formula & space group & case & functional & result \\
\hline
Cd3SbI3 & No. 36 & - & r2SCAN+rVV10 & V/N 39.9 A^3/atom \\
ordered Mg0.2Hg0.4Cd0.4Se & No. 119 & - & r2SCAN+rVV10 & density 6.17 g/cm^3; energy above the lowest-energy combination of other phases 19 meV atom⁻¹; cohesion energy 2.61 eV/atom \\
Hf3Ti3N5 & No. 12 & dilute O impurity & r²SCAN & solution energy of O on the N site -4.72 eV; N-site substitutional solution enthalpy of O at solute saturation 0.76 eV; relaxation volume of O on the N site -1.0 Å^3 \\
Mg2AlO2(BO3) & Pbam & - & r²SCAN & density 3.44 g/cm^3; energy above the lowest-energy combination of other phases 3 meV atom⁻¹; cohesion energy 6.07 eV/atom \\
YBiO4 & No. 13 & - & r²SCAN & ΔEf -2.21 eV/atom \\
ScNbCN & No. 160 & - & r²SCAN & ΔEf -1.27 eV/atom \\
Ti3V2Si3 & P63/mcm & - & r²SCAN & computed band gap 0.00 eV \\
ZrCuSiAs & No. 129 & - & r²SCAN & V/N 16.1 A^3/atom \\